gas-phase reaction Co(Me-amd)2 → CoH(Me-amd) + CH3NC(CH3)NCH2, Me-amd: N,N'-dimethylacetamidinate | r2SCAN-D4//ωB97M-V (remark: the same calculation in ωB97M-V missed its lab check on main-group barriers; the saddle lies below the separated products; a ground state's spin is unsure; a bond opens before this saddle, over an unknown barrier) | activation enthalpy at 298 K (one step): 145.6 kJ/mol
the gas-phase reaction AlMe2(vinyl) → AlHMe2 + C2H2 | ωB97M-V//PBE0-D3(BJ) in PySCF (remark: not checked against measurements) | activation enthalpy at 298 K (one step): 191.5 kJ/mol
vapor-phase oxidative addition (OA) step Rh(CH2CHCH2)(CO)2 + HI → RhH(CH2CHCH2)I(CO)2 | ωB97M-V//ωB97X-D3(BJ) (remark: this method missed its lab check on activation energies; part of the path wasn't followed, so the barrier may be higher) | activation enthalpy at 298 K (from separated reactants, singlet path): -0.5 kJ/mol
gas-phase reaction GaH2(iBu) → GaH + isobutane | ωB97M-V//PBE0-D3(BJ) (remark: not checked against measurements) | activation enthalpy at 298 K (one step): 269.0 kJ/mol | Gibbs energy of activation at 298 K and 1 bar (one step): 267 kJ/mol | Gibbs energy of activation at 500 K and 1 bar (one step): 267 kJ/mol | Gibbs energy of activation at 700 K and 1 bar (one step): 266 kJ/mol
protolytic elimination of HF from MoF6 + H2O2 to form Mo(OOH)F5 in the gas phase | PW6B95-D3(BJ)//ωB97X-D3(BJ) (remark: the same calculation in ωB97M-V missed its lab check on activation energies) | activation enthalpy at 298 K (from separated reactants, singlet path): 49.0 kJ/mol
vapor-phase conversion of WF6 and SiCl3 into WF5 and SiCl3F by an abstraction mechanism | ωB97M-V//ωB97X-D3(BJ) (remark: this method missed its lab check on activation energies; strong spin-orbit coupling is left out) | activation enthalpy at 298 K (from separated reactants, doublet path): 11.9 kJ/mol
gas-phase reaction TaF4(OEt) → TaF4(OH) + C2H4 | PBE0-D3(BJ) (remark: not checked against measurements) | activation enthalpy at 298 K (one step): 219.5 kJ/mol | activation entropy at 298 K and 1 bar (one step): -3 J/(mol K)
gas-phase protolysis Pt(MeCp)(CH3)3 + N2H4 → Pt(NH2NH)(MeCp)(CH3)2 + CH4 | PBE0-D3(BJ)//ωB97X-D3(BJ) (remark: the same calculation in ωB97M-V missed its lab check on activation energies) | activation enthalpy at 298 K (from separated reactants, singlet path): 160.6 kJ/mol
gas-phase reaction Ge(NEt2)4 + H2S → Ge(NEt2)3(SH) + HNEt2 | ωB97M(2)//PBE0-D3(BJ) (remark: not checked against measurements; a lower saddle may have been missed; the barrier from the reactants' complex may be much higher) | activation enthalpy at 298 K (one step, from separated reactants): 103.5 kJ/mol
the gas-phase reaction ZnMe(OiPr) → ZnHMe + Me2CO | ωB97M(2)//PBE0-D3(BJ) (remark: not checked against measurements) | activation enthalpy at 298 K (one step): 137.3 kJ/mol
reaction of TiCl4 with Si2Cl6 to form Ti(SiCl3)Cl3 and SiCl4 in the gas phase | PW6B95-D3(BJ)//ωB97X-D3(BJ) (remark: not checked against measurements) | activation enthalpy at 298 K (from separated reactants, singlet path): 192.5 kJ/mol
the gas-phase protolysis GeCl4 + CH3OH → GeCl3OCH3 + HCl | ωB97M-V//ωB97X-D3(BJ) (remark: this method missed its lab check on activation energies) | activation enthalpy at 298 K (from separated reactants, singlet path): 66.3 kJ/mol
the gas-phase reaction SiPh(OMe)3 → SiHPh(OMe)2 + HCHO | PBE0-D3(BJ) (remark: not checked against measurements) | activation enthalpy at 298 K (one step): 296.0 kJ/mol | activation entropy at 298 K and 1 bar (one step): -20 J/(mol K)
abstraction reaction CuI(g) + CH3(g) → Cu(g) + CH3I(g) | CCSD(T)//ωB97X-D3(BJ) (remark: the same calculation in ωB97M-V missed its lab check on activation energies; the saddle lies below the separated products; its basis overbinds saddles with such heavy atoms, so the barrier is probably too low) | activation enthalpy at 298 K (from separated reactants, doublet path): 27.0 kJ/mol
gas-phase reaction MoF6 + Si(OH)(NH2)3 → Mo(OSi(NH2)3)F5 + HF, second reactant: a molecular model of a silanol on nitride; surface modeled: silicon nitride | r2SCAN-D4//ωB97X-D3(BJ) (remark: not checked against measurements) | activation enthalpy at 298 K (from separated reactants, singlet path): 24.8 kJ/mol
bimolecular gas-phase exchange GeCl4 + BH3 → GeHCl3 + BH2Cl | PW6B95-D3(BJ)//ωB97X-D3(BJ) (remark: not checked against measurements) | activation enthalpy at 298 K (from separated reactants, singlet path): 31.8 kJ/mol